Computed values

Task: estimate the DFT-HSE06 result for ordered RuGe₀.₅Sn₀.₅ [#123] (remark: doubtful: it includes the strain energy of another functional's geometry).
Answer: ΔH_f -0.28 eV/atom

Task: estimate the DFT-HSE06 result for SnTi₂Zn [#139] (remark: doubtful: it includes the strain energy of another functional's geometry).
Answer: ΔH_f -0.33 eV/atom

Q: What does DFT-PBEsol give for SnZr₃ [#59]?
A: The ΔH_f is -0.40 eV/atom.

Task: estimate the DFT-PBEsol result for AsFe₄La₂N₂P [#38] (remark: doubtful: it relaxed to a cell whose proportions differ from the given one's by over 8%).
Answer: ΔH_f -0.89 eV/atom

Q: What does rev-vdW-DF2 give for ordered Nb₀.₆Ta₀.₄N [#8] (remark: doubtful: it includes the strain energy of another functional's geometry)?
A: The ΔH_f is -1.40 eV/atom.

Task: estimate the DFT-HSE06 result for AlAs₃Cd₃Ga₂Se₃ [#8].
Answer: ΔH_f -0.60 eV/atom

Task: estimate the DFT-HSE06 result for CdCu₆Ga₂Mg₃ [#156] (remark: doubtful: it includes the strain energy of another functional's geometry).
Answer: ΔH_f -0.21 eV/atom

Task: estimate the DFT-HSE06 result for FeB-type zirconium monosilicide (remark: doubtful: it includes the strain energy of another functional's geometry).
Answer: ΔH_f -1.04 eV/atom
Experiment gives ZrSi (Pnma) a formation enthalpy of -37 kcal/mol, or -0.802 eV/atom (FeB type, 298 K).

Task: estimate the DFT-PBEsol result for AcCsS₂ [#160].
Answer: ΔH_f -1.89 eV/atom

Task: estimate the rVV10 result for CdAt2 [R-3m].
Answer: ΔH_f -0.60 eV/atom

Q: What does DFT-HSE06 give for IrMn₂O₄ [#65] (remark: doubtful: it includes the strain energy of another functional's geometry)?
A: The ΔH_f is -1.33 eV/atom.

Task: estimate the optB88-vdW result for zinc germanate [#148] (remark: doubtful: it includes the strain energy of another functional's geometry).
Answer: ΔH_f -1.68 eV/atom

Q: What does DFT (LDA) give for WC-type hafnium monosulfide (remark: doubtful: it includes the strain energy of another functional's geometry)?
A: The ΔH_f is -1.78 eV/atom.

Task: estimate the DFT-r2SCAN result for Al₃GaPt₁₀Y₂ [#38].
Answer: ΔH_f -1.09 eV/atom

Task: estimate the DFT-PBEsol result for CoNiPt₂ [#2].
Answer: ΔH_f -0.06 eV/atom

Q: What does DFT-PBEsol give for Ca₄MgS₂Te₃ [#44]?
A: The ΔH_f is -1.64 eV/atom.